Computed values

1. MgCoF5 (C2/c): r2SCAN+U (remark: has imaginary modes) phonon ω_min (imaginary modes negative) -73 cm^-1, upper limit of the phonon spectrum 719 cm^-1, highest long-wavelength LO phonon frequency ωLO 719 cm^-1
2. SrSiF6 (R-3): DFT (r2SCAN) (remark: has imaginary modes) phonon ω_min (imaginary modes negative) -30 cm^-1, upper limit of the phonon spectrum 832 cm^-1, highest long-wavelength LO phonon frequency ωLO 832 cm^-1
3. In7Te (No. 225): DFT (r2SCAN) (remark: has imaginary modes) phonon ω_min (imaginary modes negative) -24 cm^-1, upper limit of the phonon spectrum 105 cm^-1
4. alpha'-Sr2SiO4 (Pnma): DFT (r2SCAN) (remark: has imaginary modes) phonon ω_min (imaginary modes negative) -61 cm^-1, upper limit of the phonon spectrum 1033 cm^-1, highest long-wavelength LO phonon frequency ωLO 1033 cm^-1
5. WS2 (P-6m2): r2SCAN+rVV10 (remark: has imaginary modes) phonon ω_min (imaginary modes negative) -16 cm^-1, upper limit of the phonon spectrum 442 cm^-1
6. CaVO3 (No. 2): r2SCAN+U (remark: has imaginary modes) phonon ω_min (imaginary modes negative) -20 cm^-1, upper limit of the phonon spectrum 806 cm^-1, highest long-wavelength LO phonon frequency ωLO 804 cm^-1
7. barium monoferrite (BaFe2S4) (No. 87): DFT (r2SCAN) (remark: has imaginary modes) phonon ω_min (imaginary modes negative) -27 cm^-1, upper limit of the phonon spectrum 404 cm^-1
8. Ti5TaO12 (No. 12): r2SCAN+U (remark: has imaginary modes) phonon ω_min (imaginary modes negative) -410 cm^-1
9. SCBO (No. 140): DFT (r2SCAN) (remark: has imaginary modes) phonon ω_min (imaginary modes negative) -25 cm^-1, upper limit of the phonon spectrum 1430 cm^-1, highest long-wavelength LO phonon frequency ωLO 1408 cm^-1
10. BaCaLaBiO6 (P42/nnm): DFT (r2SCAN) (remark: has imaginary modes) phonon ω_min (imaginary modes negative) -113 cm^-1, upper limit of the phonon spectrum 640 cm^-1
11. maxwellite-type NaFe(SO4)F: r2SCAN+U (remark: has imaginary modes) phonon ω_min (imaginary modes negative) -45 cm^-1, upper limit of the phonon spectrum 1188 cm^-1, highest long-wavelength LO phonon frequency ωLO 1188 cm^-1
12. BaCa2F8 (No. 12): DFT (r2SCAN) (remark: has imaginary modes) phonon ω_min (imaginary modes negative) -122 cm^-1, upper limit of the phonon spectrum 630 cm^-1
13. Ba2Zn3F10 (No. 12): DFT (r2SCAN) (remark: has imaginary modes) phonon ω_min (imaginary modes negative) -38 cm^-1, upper limit of the phonon spectrum 505 cm^-1, highest long-wavelength LO phonon frequency ωLO 505 cm^-1
14. InSnF3 (No. 8): r2SCAN+rVV10 (remark: has imaginary modes) phonon ω_min (imaginary modes negative) -31 cm^-1, upper limit of the phonon spectrum 478 cm^-1, highest long-wavelength LO phonon frequency ωLO 478 cm^-1
15. Ce3Ni6Si2 (No. 229): DFT (r2SCAN) (remark: has imaginary modes) phonon ω_min (imaginary modes negative) -21 cm^-1, upper limit of the phonon spectrum 329 cm^-1
16. Sr4Mg3F14 (No. 189): DFT (r2SCAN) (remark: has imaginary modes) phonon ω_min (imaginary modes negative) -88 cm^-1, upper limit of the phonon spectrum 581 cm^-1, highest long-wavelength LO phonon frequency ωLO 580 cm^-1
17. Sr2GaAsSe5 (No. 36): r2SCAN+rVV10 (remark: has imaginary modes) phonon ω_min (imaginary modes negative) -83 cm^-1, upper limit of the phonon spectrum 284 cm^-1, highest long-wavelength LO phonon frequency ωLO 284 cm^-1
18. YRh3O6 (No. 65): DFT (r2SCAN) (remark: has imaginary modes) phonon ω_min (imaginary modes negative) -37 cm^-1
19. Ag2SbF8 (C2/m): r2SCAN+rVV10 (remark: has imaginary modes) phonon ω_min (imaginary modes negative) -65 cm^-1
20. CaTe (Pm-3m): r2SCAN+rVV10 (remark: has imaginary modes) phonon ω_min (imaginary modes negative) -94 cm^-1
21. CaW2O2(PO4)2 (No. 70): r2SCAN+U (remark: has imaginary modes) phonon ω_min (imaginary modes negative) -129 cm^-1, upper limit of the phonon spectrum 1139 cm^-1
22. Bi4TeS5 (No. 12): r2SCAN+rVV10 (remark: has imaginary modes) phonon ω_min (imaginary modes negative) -16 cm^-1, upper limit of the phonon spectrum 292 cm^-1
23. NaAlH3BP2O10 (No. 15): DFT (r2SCAN) (remark: has imaginary modes) phonon ω_min (imaginary modes negative) -549 cm^-1, upper limit of the phonon spectrum 3584 cm^-1, highest long-wavelength LO phonon frequency ωLO 3583 cm^-1
24. La3Rh4Ge4 (Immm): DFT (r2SCAN) (remark: has imaginary modes) phonon ω_min (imaginary modes negative) -21 cm^-1, upper limit of the phonon spectrum 251 cm^-1
25. Na2ZnP2O7 (P42/mnm): DFT (r2SCAN) (remark: has imaginary modes) phonon ω_min (imaginary modes negative) -97 cm^-1, upper limit of the phonon spectrum 1241 cm^-1
26. AlCrTiO6 (P42nm): r2SCAN+U (remark: has imaginary modes) phonon ω_min (imaginary modes negative) -122 cm^-1
27. La4S7 (No. 121): DFT (r2SCAN) (remark: has imaginary modes) phonon ω_min (imaginary modes negative) -367 cm^-1, upper limit of the phonon spectrum 287 cm^-1
28. Zr6Ni7Al16 (Fm-3m): DFT (r2SCAN) (remark: has imaginary modes) phonon ω_min (imaginary modes negative) -20 cm^-1, upper limit of the phonon spectrum 404 cm^-1
29. SrAg2NiF6 (No. 14): r2SCAN+U (remark: has imaginary modes) phonon ω_min (imaginary modes negative) -16 cm^-1, upper limit of the phonon spectrum 459 cm^-1, highest long-wavelength LO phonon frequency ωLO 458 cm^-1
30. UNi2Sn (Fm-3m): DFT (r2SCAN) (remark: has imaginary modes) phonon ω_min (imaginary modes negative) -28 cm^-1, upper limit of the phonon spectrum 166 cm^-1
31. Ba2BiSb2 (No. 71): r2SCAN+rVV10 (remark: has imaginary modes) phonon ω_min (imaginary modes negative) -28 cm^-1, upper limit of the phonon spectrum 127 cm^-1
32. Sr3Nb2MoO9 (No. 164): r2SCAN+U (remark: has imaginary modes) phonon ω_min (imaginary modes negative) -132 cm^-1